First-principles data

hexagonal NbMoAlC [P63mc], neutral Al-on-Nb antisite defect (Al_{Nb}), 32-site supercell, all Δμ = 0 relative to the elemental phases by PET-MAD-S 1.6 (machine-learned potential) => E_form 1.3 eV
rhombohedral RbICl6 [R-3m] by PBEsol => threshold energy for strong absorption (10 per micrometer) 2.125 eV, reflectance at 589 nm 33.25 %, refractive index at a wavelength of 589 nm 3.682, optical extinction coefficient at a wavelength of 589 nm 0.380, refractive index at a wavelength of 193 nm 1.277, optical extinction coefficient at a wavelength of 193 nm 0.003
Pr2Fe2O3Se2 [I4/mmm], (100) surface, 3.9 Å film by PBEsol+SOC => maximum site-projected spin moment 3.141 μ_B
SnGeSi14 [R3m], neutral Si vacancy (site 7 of 14), 48-atom cell, from the pure elements by PET-OMat-S (machine-learned potential) => E_form 3.6 eV
orthorhombic Ga5AlP6 [Pmm2], neutral P vacancy (V_{P}) (site 3 of 4), simulation box of 24 atoms by HSE06 (remark: doubtful) => computed maximum gap around the Fermi energy 0.928 eV, total spin moment per cell 0.500 μ_B, maximum site-projected spin moment 0.071 μ_B
orthorhombic MnBiSe2Br [Pnma] by r2SCAN (remark: not the ground state) => ΔE_f -0.8 eV/atom
triclinic AgAu3C4N4S4 [P1] by PBEsol => directionally averaged hole effective mass (harmonic mean) 0.867 m_0, E_mix (ref. AgCNS and AuCNS, both C2/c) 1.011 meV per atom
orthorhombic MnZnSnO4 [Imma], Pb-on-Sn substitution (Pb_{Sn}), 1 out of 4 by PBEsol (remark: doubtful: the cell may not be fully relaxed) => degree of spin polarisation around E_F 2.65 %, total spin moment per cell 0.159 μ_B, maximum site-projected spin moment 3.697 μ_B